Calculated properties

r2SCAN with a full core hole gives an O atom (neighbours Ga at 1.81 Å (which has 4 O), Ga at 1.91 Å (6 O), Ga at 1.95 Å (5 O)) in amorphous Ga2O3 (defect-free, quenched sample 5, 1 eV broadening, energy scale calibrated to ZnO's measured peak) (remark: such values missed their lab check; a learned potential made the glass) a leading-edge position of the O K-edge XAS at σ_abs = 0.25 Mb of 532.86 eV, an intensity-weighted mean energy of the O K-edge absorption (528–548 eV) of 539.25 eV, an energy position of peak 1 of 3 in the O K-edge X-ray absorption near-edge structure of 535.0 eV, an absorption peak position E_peak at the O K edge (peak 2 of 3) of 537.7 eV and an O K-edge photoabsorption peak location (no. 3 of 3) of 541.6 eV. ωB97X-D3(BJ) predicts that the metathesis reaction SiH3I + BH3 → SiH4 + BH2I in the gas phase has a ΔS_rxn at 298 K and 1 bar of -0.4 J/(mol K) and a ΔZPE_rxn of -0.4 kJ/mol. DD-r2SCAN + one-dimensional multiphonon theory with HSE06 coupling predicts that a Cr dopant on a Ga site (Cr(Ga)) in zinc-blende gallium antimonide (F-43m, cubic) (μ_tot(q = 0) = 3 μB, μ_tot(q = -1) = 4 μB) (remark: may be a broken-symmetry spin state; from an extrapolated curve; other routes probably dominate; such values missed their lab check badly, and real capture can be far faster) has an electron capture cross section by direct multiphonon emission at 300 K for the defect in charge state 0 of 1.9e-24 cm². ωB97X-D3(BJ) predicts that gaseous PtHMe(cod) (name: (1,5-cyclooctadiene)hydrido(methyl)platinum) has a centre-to-ligand Pt–H distance of 1.589 Å, a shortest Pt–C bond length (central atom to ligand) of 2.057 Å, a maximum centre-to-ligand Pt–C distance of 2.261 Å, a bond angle ∠(C–Pt–H) of 85 degrees, a C-Pt-cod angle of 138 degrees and a H-Pt-cod angle of 138 degrees. r2SCAN+rVV10 gives the band of the symmetric C-H stretch of CH2 bonded to two C (one mode per cell) at the reacting site after the step N-H* + Ru(EtCp)(dmpd) → N-Ru(EtCp)* + Hdmpd (dmpd = 2,4-dimethylpentadienyl) on β-Si3N4(0001) functionalized with NH2 at 6.0/nm² and NH at 6.0/nm² (A_cell = 1.5 nm²) (remark: the product may have lower forms) an average length of the bonds undergoing the stretching vibration of 1.099 Å and a longitudinal interatomic force constant (Cartesian IFC) of the bond of 28.0 eV/Å². ωB97M-V/SMD//B3LYP-D4 predicts that Si–O bond cleavage in SiH2(OSiH3)–OSiH3 (HSQ cluster model) by H3PO4 in aqueous solution (3 added explicit waters, c(etchant) = 1 mol/L, along the associative path) (remark: this method missed its lab check) has an electronic energy of the product complex relative to the isolated reactants of -33.3 kJ/mol. HSE06 ΔSCF on r2SCAN geometries predicts that a Ga–Zr defect pair (Ga(In)–Zr(In)) in bixbyite indium oxide (Ia-3, cubic) (charge +1, on the In site with 6 O at 2.18 Å and the In site with 6 O at 2.13 to 2.23 Å, atom: Zr with 6 O at 2.07 to 2.20 Å, part of the defect) (remark: such values missed their lab check, which had only other elements) has a ΔEB(Zr 3d) relative to Zr_In (q = +1) of -0.02 eV. HISS predicts that a B–Pt defect pair (B(Si)–Pt(Si)) in c-silicon (μ_tot(q = +1) = 0 μB, μ_tot(q = 0) = 1 μB) (remark: this method missed its lab check) has a charge-state transition level (+1/0) referenced to the VBM of 0.36 eV and a charge-state transition level (+1/0) under the CBM of 1.06 eV. B2GP-PLYP-D3(BJ)//ωB97X-D3(BJ) gives the gas-phase dissociative electron attachment e⁻ + Y(NHMe)3 → Y(NHMe)2⁻ + NHMe (remark: not checked against measurements) a reaction threshold energy from thermochemistry at 0 K of 3.05 eV. r²SCAN gives B on N's site next to B on N's site in h-BN (P63/mmc) (at the measured lattice, charge -2) (remark: such values missed their lab check, which had only other elements) an initial-state B 1s core-level shift (CLS) in binding energy vs. pristine bulk, mean over 2 atoms 1.0 Å from the defect centre of -5.81 eV, an initial-state shift in B 1s core-electron binding energy (ΔCEBE) from its perfect-crystal value, for a single atom 1.3 Å from the defect center of -3.31 eV, an initial-state B 1s core-level shift (CLS) in binding energy vs. pristine bulk, mean over 2 atoms 2.0 Å from the defect centre of -3.71 eV, an initial-state B 1s core-level shift (CLS) in binding energy vs. pristine bulk, mean over 2 atoms 2.5 Å from the defect centre of -2.70 eV and an initial-state shift in B 1s core-electron binding energy (ΔCEBE) from its perfect-crystal value, for a single atom 3.2 Å from the defect center of -1.25 eV. r²SCAN gives an In atom (bonded to 6 O; 3.81 Å from the defect) at an O vacancy (charge +2; the missing O was bonded to 2 In, 1 Ga and 1 Zn; nearest metals In at 2.0 Å, Ga at 2.1 Å, In at 2.6 Å, Zn at 2.8 Å and Zn at 3.2 Å) in amorphous In-Ga-Zn-O (In:Ga:Zn = 3:1:2) (remark: not checked against measurements; a learned potential made the glass; includes a lasting rearrangement of the glass; without the cell's charged background, about 0.2 eV higher per unit of positive charge; with the core hole its sign may differ) an initial-state ΔBE(In 1s) vs. the In mean in the defect-free film of 0.30 eV and an initial-state In 1s core-level binding energy shift relative to the same atom in the defect-free structure of 0.19 eV. PBEsol on r2SCAN+rVV10 geometries gives a polar Pca2_1 Hf0.5Zr0.5O2(001) slab between the N faces of two TiN(111) electrodes shorted together (8 cation planes thick, ordered alloy, rock-salt TiN strained to fit the film, abrupt single-domain model, polarization counted from cubic fluorite, with 1 O added for each outermost cation at its top interface, polarized away from the top interface) (remark: not checked against measurements; an electrode reconstructed; sensitive to spin) an E⊥ in the film (normal to the film plane, negative if opposing P) of 3.2 MV/cm. harmonic transition-state theory on optB88-vdW//rev-vdW-DF2 predicts that the reaction Al(CH3)* → Al* + CH3* on Al-terminated γ-TiAl(110) precovered with 15.3 Al per nm² (lateral cell area: 1.37 nm²) (remark: the same calculation in rev-vdW-DF2 missed its lab check on clean surfaces' barriers) has a log10 of the forward rate coefficient in s⁻¹ at 200 °C of 4.8, a log10 of the forward rate coefficient in s⁻¹ at 300 °C of 6.1, a log10 of the forward rate coefficient in s⁻¹ at 400 °C of 7.1 and a log10 of the backward rate constant in site⁻¹ s⁻¹ at 300 °C and unit coverages of 5.9. r²SCAN gives Rh diffusion by exchange with a vacancy in NbC (niobium carbide) (Fm-3m, cubic) (on the Nb sublattice, in a pair with one Nb vacancy) a net atomic charge of Rh from Bader analysis, lowest-energy state of 0.56 e, a Rh magnetic moment in the lowest-energy configuration of 0 μ_B, a ΔV_rel (ground state) of -4.5 Å³ and a shortest Rh-C distance in the lowest-energy state of 2.17 Å. LAK on r2SCAN geometries gives an O atom (bonded to 2 Ga and 1 Zn; 2.82 Å from the defect) at an O vacancy holding one H (charge +1; as H on metal; the missing O was bonded to 3 Ga; nearest metals Ga at 1.6 Å, Ga at 2.7 Å, Ga at 3.2 Å, Ga at 3.4 Å and Zn at 3.4 Å) in a-GaZnO (Ga:Zn = 2:1) (remark: such values missed their lab check; a learned potential made the glass) a ¹⁷O C_Q of 4.66 MHz. r2SCAN with HSE06 band edges predicts that an Er dopant on a Ti site (Er(Ti)) in anatase (titanium dioxide) (remark: a charge may not be stable; the host's gap is unsure; the carriers probably lie mostly on the host's atoms; this method missed its lab check; 4f levels left out) has a charge-state transition level (+1/-1) referenced to the VBM of 0.82 eV and a charge-state transition level (+1/-1) under the CBM of 2.81 eV. HSE06 on r2SCAN+rVV10 geometries predicts that wurtzite Zn0.67Mg0.33O with Na on 8.33% of the cation sites and compensating vacancies on 4.17% of the O sites (stress-free, one quasi-random Zn28Mg16Na4O46 cell, lowest unconstrained path found for polarization reversal in 48 formula units) has a computed VBM–CBM gap (at the transition state) of 2.73 eV. HSE predicts that Rh on Hf's site in monoclinic HfO2 (P21/c) (charge 0, spin 1/2, about C1 symmetry, nucleus: O with 3 Hf at 2.15 to 2.30 Å and 1 Rh at 2.17 Å, 2.17 Å from the atom with the most spin) has a p-projected spin magnetization within the atom's PAW sphere of 0.006 electrons. rev-vdW-DF2 predicts that polar α-In2Se3-type monolayer Ga2Se3 covered with a monolayer of SnSe2 (1×1/1×1 stacking, polar layer strained to match, polarization pointing toward SnSe2 on its tetrahedral side) (remark: not checked against measurements; rough, as the gap is nearly or fully closed) has an electrostatic potential step ΔV (upper minus lower vacuum) of 0.767 V. r2SCAN on HSE06 geometries gives a N–Y defect pair (N(O)–Y(Zr)) in monoclinic zirconia (charge -1, spin 1/2, on the O site with 4 Zr at a mean 2.21 Å, about C1 symmetry, nucleus: O with 3 Zr at 2.13 to 2.24 Å and 1 Y at 2.29 Å, 2.81 Å from the atom with the most spin) (remark: this charge is never the stable one) an eQV_zz/h at the ¹⁷O nucleus of 1.07 MHz and an atomic spin population (Voronoi partitioning) of 0.023 electrons. r2SCAN-D4//ωB97X-D3(BJ) gives the reactant complex of the gas-phase abstraction Sc(Me-amd)Cp2 + OH → Sc(CH3NC(CH2)NCH3)Cp2 + H2O (doublet; Me-amd: N,N'-dimethylacetamidinate) (remark: not checked against measurements) a relative enthalpy at 298 K (vs. separated reactants) of -46.5 kJ/mol. CCSD(T)//ωB97X-D3(BJ) gives the gas-phase dissociative ionization e⁻ + Ge(OH)(Me-amd) → Ge(OH) + Me-amd⁺ (rearranged) + 2 e⁻ (Me-amd: N,N'-dimethylacetamidinato) (remark: not checked against measurements) a reaction threshold energy from thermochemistry at 0 K of 11.95 eV. HSE06-D3(BJ)//r2SCAN+rVV10 with a ωB97M-V cluster correction gives the reaction (O)2Ta(NMe2)3* + H2O → (O)2Ta(NMe2)2(OH)* + HNMe2 (co-reactant's ligand exchange; following O-H* + Ta(NMe2)5 → O-Ta(NMe2)4* + HNMe2 and then O-H* + O-Ta(NMe2)4* → (O)2Ta(NMe2)3* + HNMe2; the grafted Ta is bonded to two O of the surface) on SiO2 (amorphous, OH coverage 4.1 nm⁻²) (lateral cell size 1.45 nm²) (remark: not checked against measurements; one patch of a glass that a learned potential made) an adsorption energy E_ads of the reactant (negative = exothermic) of -0.74 eV, an energy of the separated products relative to the separated reactants of -0.33 eV, a reaction energy from isolated reactants to adsorbed products (before desorption) of -1.43 eV and a volatile by-product desorption energy of 1.09 eV. RPBE on r2SCAN geometries gives K on Si's site in NiSi2 (Fm-3m) (rich limits set by the pure elements or spontaneous vacancies, ignoring other compounds) (remark: not checked against measurements) a solution energy of K under Ni-rich conditions, relative to bulk K of 3.93 eV and a solution energy of K under Si-rich conditions, relative to bulk K of 4.40 eV.